Computed values

r2SCAN+U run on CrKRb2OF5 (Fmm2) finished: hole eff. mass (b direction) = 8.0 m0, mh* (∥ a) = 13 m0, hole effective mass along c = 44 m0
r2SCAN+rVV10 run on C24H20N2O6 (P-1) finished: hole effective mass at 11° from the normal to the ab plane = 8.0 m0, effective mass of holes at 12° to the b-axis = 16 m0
r2SCAN meta-GGA run on KSb3O4Br2 (Amm2) finished: hole eff. mass (b direction) = 0.80 m0, hole effective mass along c = 1.7 m0, mh* (∥ a) = 18 m0
r2SCAN meta-GGA run on barium fluoroberyllate (Pnma) finished: hole eff. mass (b direction) = 8.5 m0, hole effective mass along c = 22 m0, mh* (∥ a) = 41 m0
r2SCAN meta-GGA run on γ-MoBi2O6 finished: hole eff. mass (b direction) = 2.6 m0, mh* (∥ a) = 4.1 m0, hole effective mass along c = 4.7 m0
r2SCAN+rVV10 run on C7H6Cl2O3S (P-1) finished: hole mass mh at 19 degrees from [10−1] = 4.3 m0, hole mass mh at 10 degrees from [101] = 6.5 m0
r2SCAN+rVV10 run on PuIBrF (R3m) finished: effective hole mass parallel to the ab plane = 7.6 m0, hole effective mass along c = 45 m0
r2SCAN+U run on MgCoSn2V3(PO4)6 (P1) finished: hole mass mh at 6 degrees from [1−1−1] = 15 m0
r2SCAN+rVV10 run on K2AgPuCl8 (P2/m) finished: hole eff. mass (b direction) = 1.5 m0, hole mass mh at 9 degrees from [101] = 16 m0
r2SCAN+rVV10 run on AlBa2GeP (P21/m) finished: hole eff. mass (b direction) = 0.11 m0, hole effective mass at 5° from the c axis = 0.73 m0, hole eff. mass (5° from bc-plane normal) = 7.5 m0
r2SCAN meta-GGA run on HgPb2F6 (Immm) finished: mh* (∥ a) = 3.7 m0, hole eff. mass (b direction) = 7.2 m0, hole effective mass along c = 9.9 m0
r2SCAN meta-GGA run on MgPdF4 (Cmmm) finished: hole effective mass along c = 3.2 m0, mh* (∥ a) = 13 m0, hole eff. mass (b direction) = 18 m0
r2SCAN meta-GGA run on α-lithium metaaluminate (R-3m) finished: effective hole mass parallel to the ab plane = 4.1 m0, hole effective mass along c = 0.91 m0
r2SCAN+U run on VAcSrO4 (I4mm) finished: effective hole mass parallel to the ab plane = 26 m0, hole effective mass along c = 5.0 m0
r2SCAN+rVV10 run on BaAs (P-6m2) finished: effective hole mass parallel to the ab plane = 1.4 m0, hole effective mass along c = 0.67 m0
r2SCAN+U run on CoZnAs2O7 (P21/c) finished: hole mass transverse to that direction = 12 m0
r2SCAN+rVV10 run on CoSBr (Pmmn) finished: hole eff. mass (b direction) = 0.10 m0, mh* (∥ a) = 5.9 m0, hole effective mass along c = 7.2 m0
r2SCAN meta-GGA run on MnEuSbF (P4/nmm) finished: effective hole mass parallel to the ab plane = 46 m0
r2SCAN+rVV10 run on Pb3As2Te2S4 (R-3m) finished: effective hole mass parallel to the ab plane = 0.38 m0, hole effective mass along c = 0.29 m0
r2SCAN meta-GGA run on SrZnB2O5 (C2) finished: hole eff. mass (b direction) = 2.1 m0, hole mass mh at 5 degrees from [10−1] = 2.9 m0, hole mass mh at 22 degrees from [101] = 22 m0
r2SCAN+rVV10 run on RbPdHCl6 (P-1) finished: hole mass mh at 29 degrees from [110] = 1.2 m0, hole effective mass along c = 1.9 m0
r2SCAN+rVV10 run on PuAgRbS3 (Cmcm) finished: hole effective mass along c = 0.70 m0, mh* (∥ a) = 3.7 m0
r2SCAN+rVV10 run on Sn3PtS8 (R-3m) finished: effective hole mass parallel to the ab plane = 1.8 m0, hole effective mass along c = 0.76 m0
r2SCAN+U run on Ni2AgAsO6 (R3) finished: effective hole mass parallel to the ab plane = 8.6 m0, hole effective mass along c = 8.6 m0
r2SCAN meta-GGA run on ilmenite-type zinc metastannate finished: effective hole mass parallel to the ab plane = 4.7 m0, hole effective mass along c = 2.2 m0
r2SCAN meta-GGA run on Tl2SrNpF8 (Pmmm) finished: hole eff. mass (b direction) = 3.6 m0, mh* (∥ a) = 4.6 m0
r2SCAN meta-GGA run on Pd3NbMg2Sb3 (Cc) finished: hole mass mh at 13 degrees from [101] = 0.66 m0, hole eff. mass (b direction) = 0.69 m0, hole mass mh at 13 degrees from [10−1] = 0.95 m0
r2SCAN+rVV10 run on C2H8Cl2N4O2Zn (P-1) finished: hole effective mass at 16° from the c axis = 3.8 m0, hole mass mh at 20 degrees from [110] = 11 m0, effective mass of holes at 25° to the ac-plane normal = 24 m0
r2SCAN+rVV10 run on LaCs3Br6 (C2/c) finished: hole effective mass along c = 3.0 m0
r2SCAN+rVV10 run on Ag2GeSe2S (Cmc21) finished: mh* (∥ a) = 0.54 m0, hole effective mass along c = 1.6 m0, hole eff. mass (b direction) = 2.5 m0
r2SCAN+rVV10 run on AgKRbAs (P21/m) finished: hole mass mh at 5 degrees from [101] = 3.1 m0, hole eff. mass (b direction) = 3.5 m0, hole mass mh at 8 degrees from [10−1] = 8.4 m0
r2SCAN+rVV10 run on cesium tetrachlorocuprate(II) (Pnma) finished: hole eff. mass (b direction) = 0.72 m0, mh* (∥ a) = 47 m0